DFT results

trigonal AgCl3Co (space group P3m1) / hybrid DFT (HSE06) / computed energy gap: 1.51 eV
Y4AuHg3 (space group P4/mmm) / DFT (r2SCAN) / G: 32 GPa / elastic modulus: 84 GPa
triclinic K3O3Pd (space group P-1) / DFT (r2SCAN) / D_calc: 3.61 g/cm3 / decomposition energy ΔEd (compound minus competing phases): 11 meV atom⁻¹ / cohesive energy Ec: 3.34 eV atom⁻¹
cubic Ge4Li5Mn7 (space group P-43m) / DFT-PBE / largest local moment: 2.96 μ_B / magnetization: 0.11 T / magnitude of the spin polarization at the Fermi level: 100 %